Simulation summary

- tetragonal (P4mm) KNbO3(001) sandwiched between short-circuited Pt(001) electrodes, 16 cation planes with NbO2 bottom and KO top terminal layers, strained fcc Pt electrodes fitted to the film, abrupt single-domain model, polarized toward the top interface after self-switching from the opposite polarity, planes numbered in the direction of P: r²SCAN+rVV10 (remark: not checked against measurements) out-of-plane component of the cation–anion relative polar displacement for cation layer 13 0.16 Å, out-of-plane component of the cation–anion relative polar displacement for cation layer 14 0.09 Å, out-of-plane component of the cation–anion relative polar displacement for cation layer 15 0.18 Å, out-of-plane component of the cation–anion relative polar displacement for cation layer 16 -0.14 Å
- tetragonal (P4mm) BaTiO3(001) sandwiched between short-circuited Al(001) electrodes, 16 cation planes thick, ending in TiO2 below and BaO above, fcc Al strained to fit the film, started as one domain, polarized away from the top interface, planes counted from the interface that the polarization points away from: r²SCAN+rVV10 (remark: not checked against measurements; an electrode reconstructed) out-of-plane component of the cation–anion relative polar displacement for cation layer 13 0.02 Å, out-of-plane component of the cation–anion relative polar displacement for cation layer 14 -0.02 Å, out-of-plane component of the cation–anion relative polar displacement for cation layer 15 -0.04 Å, out-of-plane component of the cation–anion relative polar displacement for cation layer 16 -0.13 Å